Computed values

GaAl4Sb2As3 [No. 119] | SG4 | formation energy: -0.21 eV/atom
Sr2SH2 [No. 139] | PET-MAD-S 1.6 (machine-learned potential) | formation energy: -1.31 eV/atom
Sn2As2Te5 [No. 156], P3m1 configuration, 21% heteroatomic pairs | rev-vdW-DF2 | formation energy: -0.13 eV/atom
Sc2BiSb [No. 156], P3m1 configuration, 12% heteroatomic pairs | r2SCAN | formation energy: -1.00 eV/atom
Ca2N2S [No. 15] | HSE06 (remark: doubtful: it includes the strain energy of another functional's geometry) | formation energy: -1.10 eV/atom
Sb3S4 [No. 166] | rev-vdW-DF2 | formation energy: -0.26 eV/atom
K3BAs2 [C2/c] | PBEsol | formation energy: -0.30 eV/atom
HgRu2P [Cmcm] | MACE-MPA-0 (machine-learned potential) (remark: doubtful: it relaxed to a cell whose proportions differ from the given one's by over 8%) | formation energy: -0.17 eV/atom